DFT results

According to SOGGA, Fe4CoSb4 (space group I4/m) (remark: doubtful: it includes the strain energy of another functional's geometry) has an excess enthalpy over a mechanical mixture of I4/m Fe5Sb4 and I4/m Co5Sb4 of 34.06 meV atom⁻¹.